With DFT-r2SCAN, we obtain for Ru (P63/mmc) (under isotropic tensile stress) a strain energy at 0.8% mean linear strain of 7.6 meV per atom, a strain energy at 2% mean linear strain of 46.7 meV per atom, a strain energy at 4% mean linear strain of 174.6 meV per atom, a strain energy at 6% mean linear strain of 365.7 meV per atom and a strain energy at 8% mean linear strain of 605.1 meV per atom.
Calculations on an ordered alloy formed by replacing 1 out of every 16 Si atoms with C in Si (Fd-3m) (cell formula Si15C, SG F-43m, charge 0, tensile axis [111], other σ_ij = 0) with DFT-r2SCAN (remark: the structure may change to another form before the highest stress) yield a strain energy at 20% tensile strain of 283.9 meV per atom, a strain energy at 22.5% tensile strain of 332.3 meV per atom and a strain energy at 25% tensile strain of 379.4 meV per atom.
With DFT-r2SCAN, we obtain for nickel silicide (NiSi) (Pnma) (MnP structure with b < a < c, under uniaxial tensile stress in the [010] direction) a strain energy at 12.5% tensile strain of 65.7 meV per atom, a strain energy at 15% tensile strain of 89.3 meV per atom, a strain energy at 15.8% tensile strain of 96.9 meV per atom, a strain energy at 16.6% tensile strain of 104.7 meV per atom, a strain energy at 17.5% tensile strain of 114.0 meV per atom and a strain energy at 18.1% tensile strain of 119.9 meV per atom.
With DFT-r2SCAN, we obtain for SiO2 (P3121) (α-quartz structure, in uniaxial strain normal to (10-10), lateral lattice held) a strain energy at 1.2% tensile strain of 0.4 meV per atom, a strain energy at 3% tensile strain of 2.8 meV per atom, a strain energy at 6% tensile strain of 11.4 meV per atom, a strain energy at 7.5% tensile strain of 18.7 meV per atom, a strain energy at 9% tensile strain of 29.0 meV per atom and a strain energy at 12% tensile strain of 59.4 meV per atom.
Calculations on Cu (Fm-3m) (under isotropic tensile stress) with DFT-r2SCAN yield a strain energy at 0.8% mean linear strain of 3.3 meV per atom, a strain energy at 2% mean linear strain of 19.2 meV per atom, a strain energy at 4% mean linear strain of 70.6 meV per atom, a strain energy at 6% mean linear strain of 146.4 meV per atom, a strain energy at 8% mean linear strain of 241.1 meV per atom and a strain energy at 10% mean linear strain of 349.9 meV per atom.
Calculations on tantalum nitride (TaN) (P-6m2) (WC prototype, isotropic in-plane tensile strain in (10-10), out-of-plane dimension relaxed) with DFT-r2SCAN yield a strain energy at 0.8% biaxial strain of 3.4 meV per atom, a strain energy at 2% biaxial strain of 21.0 meV per atom, a strain energy at 4% biaxial strain of 80.5 meV per atom, a strain energy at 6% biaxial strain of 172.5 meV per atom, a strain energy at 8% biaxial strain of 291.0 meV per atom and a strain energy at 10% biaxial strain of 430.4 meV per atom.
With DFT-r2SCAN, we obtain for intermetallic RuAl (Pm-3m) (under isotropic tensile stress) (remark: run without spin, though a magnetic state lies lower at the highest stress) a strain energy at 0.8% mean linear strain of 5.0 meV per atom, a strain energy at 2% mean linear strain of 30.6 meV per atom, a strain energy at 4% mean linear strain of 115.2 meV per atom, a strain energy at 6% mean linear strain of 243.2 meV per atom, a strain energy at 8% mean linear strain of 406.0 meV per atom and a strain energy at 10% mean linear strain of 596.1 meV per atom.
With DFT-r2SCAN, we obtain for InP (F-43m) (in shear on (001) along [100], other stresses relaxed) an elastic strain energy per atom at a shear strain of 1.4% of 0.7 meV per atom, an elastic strain energy per atom at a shear strain of 3.5% of 4.5 meV per atom, an elastic strain energy per atom at a shear strain of 7% of 18.0 meV per atom, an elastic strain energy per atom at a shear strain of 10.5% of 40.5 meV per atom, an elastic strain energy per atom at a shear strain of 14% of 71.8 meV per atom and an elastic strain energy per atom at a shear strain of 17.5% of 111.9 meV per atom.